Rb₂HgSnTe₄ in #121; r2SCAN+rVV10; volumetric mass density 5.80 g/cm3; formation energy ΔEcp relative to the most competing phases -28 meV per atom; E_coh 2.69 eV per atom
spinel ZnSc₂Se₄; derived from AMSET without the carriers' screening of phonons (r2SCAN's bands fitted to HSE06's, with spin-orbit coupling), and from the phonons' Boltzmann equation (r2SCAN+rVV10); peak n-type ZT at 600 K with the lattice thermal conductivity scaled from 300 K 0.067